First-principles data

According to r2SCAN on HSE06 geometries, a substitutional Mn atom (Mn_{Si}) in Si-I (charge 0, spin 3/2, about C3v symmetry, nucleus: Si with 4 Si at 2.34 to 2.36 Å, 5.92 Å from the atom with the most spin, mean of 3 alike) (remark: may be spin-contaminated; the isotropic part lacks core polarization) has an isotropic ²⁹Si hyperfine coupling a of -4.04 MHz and an axial ²⁹Si hyperfine coupling b (A∥ = a + 2b) of -0.53 MHz.